Task: estimate the HSE06 result for the Ca₃Pd₂Sn₃(010) surface in C2/m, #12 (4.6 Å film).
Answer: work function 3.40 eV

Q: What does HSE06 give for a (100)-oriented film of YbAu₂Si₂ (about 11 Å thick, with Ni for the outermost Au)?
A: The work function is 4.02 eV.

Task: estimate the HSE06 result for the MgLaIrGe₂(100) surface in I4̄m2, #119 (12.5 Å film).
Answer: work function 3.58 eV

Task: estimate the PBEsol result for the Ti₂WRh(110) surface in P4/mmm, #123 (8.7 Å film).
Answer: work function 4.52 eV

Task: estimate the r2SCAN result for the Mn₄CuAl₅(110) surface in P4/mmm, #123 (7.8 Å film) (remark: doubtful).
Answer: work function 4.59 eV

Q: What does HSE06 give for the Cu₄Al(101̄1) surface in P3̄m1, #164 (9.0 Å film)?
A: The work function is 4.31 eV.

Task: estimate the HSE06 result for the (11-20) surface of HfTiNi2 in R-3m (8.3 Å film).
Answer: work function 3.84 eV

Task: estimate the r2SCAN result for a (112̄0)-oriented film of Ba₆Pd₂Zn (about 8 Å thick (on the ordered crystal's own axes), with La for the outermost Ba).
Answer: work function 2.32 eV